Computed values

1. fluorinated wurtzite ZnO(10-10) with 11.9 F per nm², etch step HF(g) → F (on 3 Zn) + H (on 1 O), with the surface's O-Zn parted (HF splitting its H-F bond, starting over Zn and O), lateral cell size: 1.34 nm²: r²SCAN+rVV10 (remark: the saddle covers only a later part of the step; the surface is metastable, as it has a lower form; charges from the smooth valence density) Bader charge of the reacting Zn atom at the transition state 1.37 e, Bader charge of the reacting O atom at the transition state -1.28 e, Bader charge of the reacting F atom at the transition state -0.77 e, Bader charge of the reacting H atom at the transition state 0.69 e